PBEsol gives BrCl2Cs3 [No. 187] a ΔE_f of -1.9 eV atom⁻¹.
HSE06 predicts that Ca3Cu2Hg2P4 [No. 164] has a computed minimum direct energy gap of 0.940 eV.
MACE-MPA-0 (machine-learned potential) gives IrOs3Ta12 [No. 139] (remark: without LO-TO splitting) an ω_max(Γ) of 193 cm-1.
PBEsol gives Al3GeIrSnY3 [No. 174] (uniaxial strain ε = +1.5% along [11-20]) a density of states within about 0.2 eV of the Fermi energy of 0.262 states/eV per atom, an energy difference ΔE with respect to the unstrained lattice of 1.806 meV per atom and a uniaxial stress (+ tensile, − compressive) of 1.898 GPa.